DFT results

Crystal, Space group, Functional, Atomic volume [A^3/atom]
Zr3Pd4SbPAs2, Fmm2, GGA-PBEsol, 20.2